CuNb2O6, (100) film, about 11 Å thick (on the ordered crystal's own axes) by DFT-r2SCAN (remark: not the ground state) → magnetic moment 0.1 μB/atom
Ti2TaCo3 (space group Imma), (001) surface, 5.9 Å film by DFT-PBEsol → density of states within about 0.2 eV of the Fermi level 0.993 states/eV per atom
Ni$_2$CoTi$_2$Si$_4$ (space group P3m1) by DFT-HSE06 (remark: doubtful: it includes the strain energy of another functional's geometry) → formation energy -0.6 eV/atom
W$_3$TaB$_4$ (space group Cm) by DFT-r2SCAN → density of states within about 0.4 eV of the Fermi level 0.353 states/eV per atom, energy of mixing from WB and TaB in the Cmcm structure -9.921 meV/atom
Sb6Se2Te7 (space group Cm), sheet, 1 layer by DFT (LDA) (remark: doubtful) → electron affinity 4.3 eV
Ga$_4$ZnAu$_3$La$_2$ (space group P$\bar{4}$m2), neutral V$_{Au}$ (4-fold site), 30-atom host supercell by DFT-PBEsol → density of states within about 0.4 eV of the Fermi level 0.507 states/eV per atom
PtSnS$_2$Se$_2$ (space group C2) by optB88-vdW (remark: doubtful: it includes the strain energy of another functional's geometry) → formation energy -0.2 eV/atom
WMo4S4Se6 (space group Cm) by r2SCAN+D3(BJ) → hole mass (harmonic mean over directions) 0.836 m_e
Cd$_3$Mg$_2$S$_4$Se (space group Imm2), Te$_{S}$ (site 2 of 4), 1 in every 20 substituted by DFT-r2SCAN → substitution energy 0.8 eV
ZnCoZr$_2$ (space group P4/mmm), neutral Zn$_{Co}$, vs. pure elements, 32 atoms/cell by DFT-r2SCAN → formation energy 0.1 eV
Rb$_2$TeO$_2$F$_4$(101) surface (space group I4/m), 5.1 Å slab by DFT-r2SCAN → electron affinity 2.2 eV
IrPd$_3$Ca$_6$Sr$_4$ (space group P1) by PET-MAD-S 1.6 (machine-learned potential) → shear modulus (Hill average) 12.86 GPa, Young's modulus (Hill average) 33.16 GPa, highest zone-centre vibration of the computed cell 211.6 cm⁻¹, energy of mixing from Sr2Ca3Ir2 and Sr2Ca3Pd2 in the C2/m structure -8.155 meV/atom, Poisson's ratio (Hill average) 0.290, longitudinal speed of sound in a polycrystal 3.245 km/s
ordered LaGa$_{0.5}$Al$_{2.5}$(010) surface (space group Amm2), 13.2 Å slab by r2SCAN+SOC → work function 3.4 eV
TiNb2As (space group P1), neutral Nb vacancy (14-fold site), 32-atom cell, from the pure elements by DFT-PBEsol (remark: doubtful: it relaxed to a cell whose proportions differ from the given one's by over 8%) → formation energy 3.0 eV
Sn$_4$ZnRh$_2$ (space group R$\bar{3}$m) by DFT-r2SCAN → density of states within about 0.2 eV of the Fermi level 0.385 states/eV per atom
Sn$_4$Ca$_4$SrBa$_3$ (space group Pm) by DFT-PBEsol → volume 36 Å³/atom
SnZn$_5$La$_2$ (space group P2$_1$/m) by optPBE-vdW → density of states within about 0.4 eV of the Fermi level 0.498 states/eV per atom
Nb$_4$Ta$_2$C$_3$ (space group Cm), neutral V$_{Nb}$ (site 1 of 4), 27-atom host supercell by DFT-HSE06 → density of states within about 0.4 eV of the Fermi level 0.330 states/eV per atom
CdHg2Zn2Te5 (space group C2) by Stillinger-Weber (force field) → volume 32 Å³/atom
WHf$_2$Si$_2$ (space group P4/mbm) by r2SCAN+SOC → density of states within about 0.2 eV of the Fermi level 0.230 states/eV per atom
Ag$_5$F$_4$Br(100) surface (space group I4/m), 11.7 Å slab by DFT-HSE06 → calculated band gap 1.9 eV
PtSnGe(110) surface (space group F$\bar{4}$3m), 11.0 Å slab by HISS (remark: doubtful) → density of states within about 0.2 eV of the Fermi level 0.279 states/eV per atom
Sn2SSe2Te (space group Imm2), (110) surface, 5.4 Å film by DFT-HSE06 (remark: doubtful) → calculated smallest direct gap 0.684 eV
ordered GaTe$_{0.375}$Se$_{0.625}$ (space group Cm), neutral Cu$_{i}$, vs. pure elements, 32 atoms/cell by TM (remark: doubtful: it includes the strain energy of another functional's geometry) → formation energy 1.9 eV